Calculated properties

* Be-Hf co-doped h-BN-like AlN (4.17% Be, 4.17% Hf of cation sites), constrained to be planar, stress-free, one quasi-random Al44Be2Hf2N48 cell: HSE06 on r2SCAN+rVV10 geometries (remark: not checked against measurements) valence band edge relative to the wurtzite VBM, with levels aligned at the anions 1.17 eV, LUMO level relative to the wurtzite phase's LUMO, aligned at the anions 0.15 eV
* Be-Si co-doped h-BN-like AlN (12.5% Be, 12.5% Si of cation sites), constrained to be planar, stress-free, one quasi-random Al36Be6Si6N48 cell: HSE06 on r2SCAN+rVV10 geometries (remark: not checked against measurements) valence band edge relative to the wurtzite VBM, with levels aligned at the anions 0.86 eV, LUMO level relative to the wurtzite phase's LUMO, aligned at the anions 0.10 eV
* Al0.67Sc0.33N in the flat-layer P6_3/mmc-type hexagonal structure (planarity imposed), 4.17% of cation sites occupied by In, stress-free, one quasi-random Al30Sc16In2N48 cell: HSE06 on r2SCAN+rVV10 geometries (remark: not checked against measurements) valence band edge relative to the wurtzite VBM, with levels aligned at the anions 1.23 eV, LUMO level relative to the wurtzite phase's LUMO, aligned at the anions -0.50 eV
* layered hexagonal (held flat) Al0.75Sc0.25N with Ca on 6.25% of the cation sites and compensating vacancies on 2.08% of the N sites, stress-free, one quasi-random Al33Sc12Ca3N47 cell: HSE06 on r2SCAN+rVV10 geometries (remark: not checked against measurements) valence band edge relative to the wurtzite VBM, with levels aligned at the anions 0.83 eV, LUMO level relative to the wurtzite phase's LUMO, aligned at the anions 0.01 eV
* Zn-doped AlN in the planar-constrained layered hexagonal phase (6.25% cation substitution, compensating vacancies at 2.08% of N sites), stress-free, one quasi-random Al45Zn3N47 cell: HSE06 on r2SCAN+rVV10 geometries (remark: not checked against measurements) valence band edge relative to the wurtzite VBM, with levels aligned at the anions 0.78 eV, LUMO level relative to the wurtzite phase's LUMO, aligned at the anions 0.43 eV
* NaCl-type AlN with 16.7% Be and 16.7% Hf substitution on the cation sublattice, stress-free, one quasi-random Al32Be8Hf8N48 cell: HSE06 on r2SCAN+rVV10 geometries (remark: not checked against measurements) valence band edge relative to the wurtzite VBM, with levels aligned at the anions 0.24 eV, LUMO level relative to the wurtzite phase's LUMO, aligned at the anions -0.28 eV
* GaN in the zinc blende structure with zinc occupying 8.33% of the cation sites and oxygen 8.33% of the anion sites, stress-free, one quasi-random Ga44Zn4N44O4 cell: HSE06 on r2SCAN+rVV10 geometries (remark: not checked against measurements) valence band edge relative to the wurtzite VBM, with levels aligned at the anions 0.03 eV, LUMO level relative to the wurtzite phase's LUMO, aligned at the anions -0.16 eV
* layered hexagonal (held flat) Al0.83Sc0.17N with compensating vacancies on 2.08% of the cation sites and compensating vacancies on 2.08% of the N sites, stress-free, one quasi-random Al39Sc8N47 cell: HSE06 on r2SCAN+rVV10 geometries (remark: not checked against measurements) valence band edge relative to the wurtzite VBM, with levels aligned at the anions 0.23 eV, LUMO level relative to the wurtzite phase's LUMO, aligned at the anions 0.40 eV